DFT results

Task: estimate the r²SCAN+rVV10 result for VLiRb$_2$O$_4$ (#36).
Answer: formation energy -2.47 eV/atom

Task: estimate the r²SCAN+rVV10 result for NICl (#12).
Answer: formation energy -0.14 eV/atom

Task: estimate the DFT-r2SCAN result for HfScP$_2$ (#166).
Answer: formation energy -1.58 eV/atom

Q: What does r²SCAN+rVV10 give for InCsAs (#129)?
A: The formation energy is -0.47 eV/atom.

Q: What does r²SCAN+rVV10 give for Ca2PbSnSe4 (Cmmm)?
A: The formation energy is -1.44 eV/atom.

Q: What does r²SCAN+rVV10 give for K2CoIO6 (R3)?
A: The formation energy is -1.19 eV/atom.

Q: What does DFT-r2SCAN give for PbTlO$_3$ (#161)?
A: The formation energy is -0.85 eV/atom.

Task: estimate the r²SCAN+rVV10 result for mercury(I) tungstate (#15).
Answer: formation energy -1.50 eV/atom
Measurements on Hg2WO4 (phase not stated) find a formation enthalpy of -958 kJ/mol (298 K).

Task: estimate the r²SCAN+rVV10 result for trisodium niobate (#12).
Answer: formation energy -2.47 eV/atom

Task: estimate the DFT-r2SCAN result for NaN (I-4m2).
Answer: formation energy 0.01 eV/atom

Task: estimate the DFT-r2SCAN result for ZnZr$_3$ (#123) (spin-unpolarized).
Answer: formation energy -0.13 eV/atom

Task: estimate the DFT-r2SCAN result for Mo$_3$SiP$_5$ (#157).
Answer: formation energy -0.42 eV/atom

Q: What does DFT-PBEsol give for AuNiBa$_4$ (#26)?
A: The formation energy is -0.21 eV/atom.

Q: What does DFT-r2SCAN give for Li2SnTeO6 (Pnn2)?
A: The formation energy is -1.75 eV/atom.

Task: estimate the DFT-r2SCAN result for Hg$_2$Ca$_3$ (#127).
Answer: formation energy -0.51 eV/atom
When Hg2Ca3 (P4/mbm) is measured, the formation enthalpy is -239 kJ/mol, or -0.496 eV/atom (298 K, Knudsen effusion mass spectrometry).

Q: What does r²SCAN+rVV10 give for GaCaBr (#164)?
A: The formation energy is -1.39 eV/atom.

Q: What does DFT-r2SCAN give for CdYSi (#139)?
A: The formation energy is -0.55 eV/atom.

Task: estimate the DFT-r2SCAN result for PdSiS (#29).
Answer: formation energy -0.57 eV/atom

Task: estimate the r²SCAN+rVV10 result for YNi2Al3 (P6/mmm).
Answer: formation energy -0.65 eV/atom

Q: What does DFT-r2SCAN give for SnGaNa (#187)?
A: The formation energy is -0.24 eV/atom.

Task: estimate the r²SCAN+rVV10 result for InCsTe$_2$ (#15).
Answer: formation energy -0.92 eV/atom

Q: What does DFT-PBEsol give for Hg$_6$Er$_2$Ca (#191)?
A: The formation energy is -0.52 eV/atom.

Task: estimate the DFT-r2SCAN result for NiHfH$_3$ (#63).
Answer: formation energy -0.43 eV/atom

Task: estimate the r²SCAN+rVV10 result for AlGa$_6$ (#166).
Answer: formation energy 0.11 eV/atom